Calculated properties

1. NiCu$_{2}$Al$_{3}$ (10$\bar{1}$0) [P$\bar{3}$m1], d$_{slab}$ = 10.7 Å: revPBE density of states N(E) averaged over approximately E$_{F}$ ± 0.2 eV 0.296 states/eV per atom
2. MnZnTe$_{2}$ (10$\bar{1}$0) [P$\bar{3}$m1], d$_{slab}$ = 10.7 Å: DFT-LDA density of states N(E) averaged over approximately E$_{F}$ ± 0.2 eV 0.440 states/eV per atom, spin polarization near the Fermi level -4.62 %, maximum local spin moment 4.347 μB
3. HfZrC2 [R-3m]: GGA-PBE density of states N(E) averaged over approximately E$_{F}$ ± 0.2 eV 0.148 states/eV per atom
4. In$_{2}$Sn (010) [C2/m], d$_{slab}$ = 8.4 Å: GGA-PBE (remark: doubtful: the k-mesh, or the interpolation on it, may be too coarse) density of states N(E) averaged over approximately E$_{F}$ ± 0.2 eV 0.610 states/eV per atom
5. delta-Al$_{3}$Ni$_{2}$ (0001) [P$\bar{3}$m1], d$_{slab}$ = 19.6 Å: r²SCAN density of states N(E) averaged over approximately E$_{F}$ ± 0.2 eV 0.242 states/eV per atom
6. omega-phase Zr (0001), d$_{slab}$ = 11.4 Å: GGA-PBE density of states N(E) averaged over approximately E$_{F}$ ± 0.2 eV 1.188 states/eV per atom
7. GaAl$_{2}$, film, in (001) orientation,, ~9 Å thick ({111} of the parent cubic lattice): PW91 density of states N(E) averaged over approximately E$_{F}$ ± 0.2 eV 0.441 states/eV per atom
8. monoclinic CuF$_{2}$ (001) [P2$_{1}$/c], d$_{slab}$ = 4.7 Å: GGA-PBE (remark: doubtful) density of states N(E) averaged over approximately E$_{F}$ ± 0.2 eV 1.005 states/eV per atom
9. TiW (010) [Cmmm], d$_{slab}$ = 13.7 Å: GGA-PBEsol density of states N(E) averaged over approximately E$_{F}$ ± 0.2 eV 1.490 states/eV per atom
10. OsPtO$_{4}$ [Cmmm]: AM05 density of states N(E) averaged over approximately E$_{F}$ ± 0.2 eV 0.510 states/eV per atom
11. HfTiCSi (100) [Pmn2$_{1}$], d$_{slab}$ = 6.1 Å: r²SCAN density of states N(E) averaged over approximately E$_{F}$ ± 0.2 eV 0.790 states/eV per atom
12. MnFe [P4/mmm]: GGA-PBE (remark: doubtful) density of states N(E) averaged over approximately E$_{F}$ ± 0.2 eV 1.518 states/eV per atom, Fermi-surface average of v$_{F}$ 3.244 10⁵ m/s
13. TaSe$_{2}$ [P6$_{3}$/mmc], two-dimensional structure, thickness of 2 layers: optB88-vdW density of states N(E) averaged over approximately E$_{F}$ ± 0.2 eV 0.829 states/eV per atom
14. Al$_{2}$NP (11$\bar{2}$0) [R$\bar{3}$m], d$_{slab}$ = 7.8 Å: GGA-PBEsol density of states N(E) averaged over approximately E$_{F}$ ± 0.2 eV 0.266 states/eV per atom
15. tetragonal ZrAl$_{3}$ (100), d$_{slab}$ = 6.0 Å: GGA-PBEsol density of states N(E) averaged over approximately E$_{F}$ ± 0.2 eV 0.708 states/eV per atom
16. Hf$_{3}$TiN$_{2}$ (010) [Amm2], d$_{slab}$ = 15.0 Å: GGA-PBEsol density of states N(E) averaged over approximately E$_{F}$ ± 0.2 eV 0.696 states/eV per atom
17. beta-brass (CuZn), (110) slab, d$_{slab}$ = 12.3 Å: MS2 density of states N(E) averaged over approximately E$_{F}$ ± 0.2 eV 0.292 states/eV per atom
18. hcp Rh [P63/mmc]: RPBE density of states N(E) averaged over approximately E$_{F}$ ± 0.2 eV 1.633 states/eV per atom
19. AuGa, film, in (001) orientation,, thickness ≈ 10 Å, Sn substituted for the outermost Ga: revPBE (remark: doubtful) density of states N(E) averaged over approximately E$_{F}$ ± 0.2 eV 0.351 states/eV per atom
20. face-centered cubic Ir (111), d$_{slab}$ = 11.2 Å: GGA-PBE density of states N(E) averaged over approximately E$_{F}$ ± 0.2 eV 1.172 states/eV per atom
21. Ir$_{2}$P, film, in (111) orientation,, thickness ≈ 10 Å, Ru substituted for the outermost Ir: GGA-PBE density of states N(E) averaged over approximately E$_{F}$ ± 0.2 eV 0.817 states/eV per atom
22. WMoN$_{2}$ [P3m1]: GGA-PBEsol density of states N(E) averaged over approximately E$_{F}$ ± 0.2 eV 0.640 states/eV per atom
23. Th$_{2}$Cu (101) [I4/mcm], d$_{slab}$ = 11.1 Å: GGA-PBEsol density of states N(E) averaged over approximately E$_{F}$ ± 0.2 eV 1.275 states/eV per atom
24. NbWN2I2 [Cm], sheet, 1 layer: PBE+D3(BJ) (remark: doubtful: the cells may differ in a second way, such as a distortion that only some of them made, so their differences needn't come from the stated change) density of states N(E) averaged over approximately E$_{F}$ ± 0.2 eV 0.416 states/eV per atom